DFT results

When C₂₂H₁₈Cr₂HgO₁₀ (P1̄) is calculated with r2SCAN+rVV10, the effective mass of electrons is 8.10 m_e.
We ran r2SCAN+rVV10 on In₄Se₃S (P6₃mc) and found that its effective mass of electrons is 0.14 m_e.
When FeV₂O₆ (C2/c) is calculated with r2SCAN+U, the effective mass of electrons is 8.50 m_e.
When Ra₂HgSn (Fm3̄m) is calculated with r²SCAN, the effective mass of electrons is 0.13 m_e.
When KLaO2 (R-3m) is calculated with r²SCAN, the effective mass of electrons is 0.85 m_e.
When Ag3SbCl2F6 (C2/m) is calculated with r²SCAN, the effective mass of electrons is 0.53 m_e.
We ran r2SCAN+rVV10 on SrAgTaS₄ (P2₁/m) and found that its effective mass of electrons is 1.60 m_e.
We ran r²SCAN on CuScOTe (P4/nmm) and found that its effective mass of electrons is 1.50 m_e.
When Rb₃LaPm₂Te₆ (C2/m) is calculated with r2SCAN+rVV10, the effective mass of electrons is 0.53 m_e.
We ran r2SCAN+rVV10 on Rb₆Cl₅F (C2/m) and found that its effective mass of electrons is 0.44 m_e.
When C₄H₁₀Cl₂FeN₂ (C2/c) is calculated with r2SCAN+rVV10, the effective mass of electrons is 6.80 m_e.
We ran r2SCAN+rVV10 on SrSnS₂ (Cm) and found that its effective mass of electrons is 0.20 m_e.